With DFT-r2SCAN, we obtain for a neutral germanium-site vacancy in Ti3Mo3Ge2Si (P31m) (27-atom supercell) a density of states within about 0.4 eV of the Fermi level of 0.674 states/eV per atom.
With DFT-PBEsol, we obtain for yttrium at the gadolinium position in GdSn3 (P4/mmm) (1 out of 8) a lattice constant a of 4.645 Å, a lattice constant c of 4.651 Å, a mean distance from the doped site to its 12 nearest neighbours of 3.282 Å and a change in volume per atom of 0.014 %.